Computed values

## AlGa2P3 (space group P3m1)
PBEsol results
theoretical band gap: 1.5 eV